amorphous InGaZnO4 of low density (4.75 g/cm³), O atom (neighbours Ga at 1.82 Å (which has 4 O), Ga at 1.85 Å (4 O), In at 2.15 Å (5 O); 3.75 Å from the defect) at an O vacancy (charge +2; the missing O was bonded to 1 In, 1 Ga and 2 Zn; nearest metals Zn at 1.9 Å, Ga at 2.2 Å, In at 2.6 Å, Zn at 2.7 Å and Zn at 3.0 Å); LAK on r2SCAN geometries (remark: such values missed their lab check; a learned potential made the glass; includes a lasting rearrangement of the glass; the sign means little, as η is near 1); C_Q(¹⁷O) 4.26 MHz; electric-field-gradient (EFG) asymmetry η 0.93
Al(CH3)2Cl* → Al(CH3)Cl* + CH3* on aluminum-terminated D0₂₃-phase ZrAl3(110); harmonic transition-state theory on RPBE//rev-vdW-DF2 (remark: no saddle, as the path falls straight to the products); lg(k_fwd/s⁻¹) at 200 °C 13.0; lg(k_fwd/s⁻¹) at 300 °C 13.1; lg(k_fwd/s⁻¹) at 400 °C 13.1; log10(k_rev/s⁻¹) at 300 °C, per site at unit coverages 10.2; log10 of the reactive sticking coefficient at 300 °C -0.3
4-atom niobium nucleus on the clean ZrN(100) surface, unreacted with the surface; DFT (PBEsol) (remark: the same calculation in r2SCAN+rVV10 missed its lab check); heaped or upright form energy, taken relative to the flat-lying form 3.27 eV
Al/Ru-terminated RuAl(110) with adsorbed RuH(PF3)4; r2SCAN+rVV10//rev-vdW-DF2 (remark: the same calculation in rev-vdW-DF2 missed its lab check; the slab's lower magnetic state isn't used); formation energy ΔEf with respect to solid ruthenium and gaseous HF, PH3 and H2 -12.01 eV
wurtzite aluminum nitride, pair made of a silicon atom occupying an aluminum lattice site and a zirconium atom occupying an aluminum lattice site, charge +1, spin 1/2, about C1 symmetry, nucleus: Al with 4 N at 1.88 to 1.90 Å, 3.28 Å from the atom with the most spin; PBEsol on HSE06 geometries (remark: the isotropic part lacks core polarization); ²⁷Al isotropic hyperfine coupling constant 8.16 MHz; axial part b of the aluminum-27 hyperfine interaction (A∥ = A_iso + 2b) 1.09 MHz
surface-hydroxylated α-Al2O3(0001) with bridge-bonded OH at an areal density of 15.3 nm⁻², band of the Al-O stretch of OH bonded to two Al (3 modes per cell) at the reacting site after the step O-H* + HfBr4 → O-HfBr3* + HBr, 1.4 nm² cell; rev-vdW-DF2 (remark: not checked against measurements; the product may have lower forms; less sure, as it couples to atoms that were held); absolute IR intensity A per cell (E-field perpendicular to the surface) 7.3 km/mol
a 5-atom Rh cluster on TiN(111), with a full layer of NH in the places of the next N, lowest form found, unreacted with the surface; RPBE (remark: the same calculation in r2SCAN+rVV10 missed its lab check; a much lower form counts as reacted only by a slightly stretched bond; rests on an intact structure that is metastable against reacting with the surface; an idealized termination); energy cost of splitting off one atom as an isolated adatom 1.52 eV
AlMeCl2 adsorbed on bare monoclinic HfO2(-111), coverage 0.76 per nm², intact; HSE06-D3//r2SCAN+rVV10 (remark: not checked against measurements; counts from the monomer, though the vapour can be largely dimers); E_ads (negative for stable adsorption) -3.60 eV
*CH3CH(CH3)NC(CH)NCH(CH3)CH3 → *CH3CH(CH3)NC(C)NCH(CH3)CH3 + *H on the Co/Si-terminated CoSi2(110) facet; RPBE//rev-vdW-DF2 (remark: not checked against measurements); energy change of the surface reaction, each species adsorbed on its own -0.03 eV
bare Si(100), with buckled dimers (p(2×2)), band of the skeletal bend at N bonded to two C and Si (mixed with the motion of the slab's own bonds; one mode per cell) at the reacting site after the step HfCp(NMe2)3 → Hf(C5H5)(NMe2)2* + NMe2*, 1.2 nm² cell; DFT (PBEsol) (remark: the product may have lower forms); harmonic vibrational frequency 366 cm⁻¹
amorphous InGaZnO_x (In/Ga/Zn molar ratio 1/4/1), O atom (bonded to 1 In and 2 Ga at 1.85 to 2.09 Å), defect-free, quenched sample 8; r2SCAN with semicore states (remark: such values missed their lab check; a learned potential made the glass); C_Q(¹⁷O) 5.57 MHz
amorphous In-Ga-Zn oxide (In:Ga:Zn = 1:3:2), Zn atom (bonded to 4 O at 1.87 to 2.01 Å), defect-free, quenched sample 8; LAK on r2SCAN geometries (remark: such values missed their lab check; a learned potential made the glass); C_Q(⁶⁷Zn) -25.2 MHz
clean wurtzite ZnO(10-10), F atom (bonded to Mo; F-Mo 1.83 Å; one of 2 alike) of intact adsorbed MoF6, coverage 0.75 per nm²; PBEsol ΔSCF on r2SCAN+rVV10 geometries (remark: its lab check passed, but had no case like this; at best metastable, as a reacted form is lower; a bond of the surface opens; less sure, as electrons probably drifted into a level that the hole pulls down); F 1s binding energy (referenced to the vacuum level of the adsorbate-free surface, calibrated to one measured line) 690.07 eV
AlTa2C [P6_3/mmc, no. 194], bound B–vacancy pair, with the vacancy on the Al site,, B next to 4 Al and 6 Ta, including the vacancy's formation, B taken from B2H6 with release of H2, removed Al referred to the pure element; r2SCAN+rVV10 on rescaled r2SCAN geometries (remark: not checked against measurements); dissolution energy neglecting zero-point vibrations 2.60 eV; solution energy E_sol with r²SCAN ZPE 2.21 eV
AlP (F-43m) with Te on 6.25% of the P sites (1.5×10²¹ cm⁻³), periodic array of neutral dopants, at the undoped r2SCAN lattice, no spin-orbit coupling; HSE06 on r2SCAN geometries (remark: this method missed its lab check); calculated change in Eg on adding as many electrons to the undoped host in jellium -0.074 eV; electron optical effective mass (undoped host, same electron concentration, jellium background) 0.433 m_e; Drude plasma frequency of the pristine host with the same electron concentration and a uniform compensating background 2.20 eV
cluster of 6 Zn atoms on Ir(111), lowest flat-lying form; r2SCAN+rVV10; smallest Zn-Zn separation within the cluster 2.64 angstrom; shortest bond length to surface Ir 2.54 angstrom; cluster net charge from Bader analysis 1.79 e; μ_spin(cluster), Hirshfeld 0.0 Bohr magnetons; adhesion energy relative to the free cluster frozen in its supported geometry (positive = bound) 12.05 eV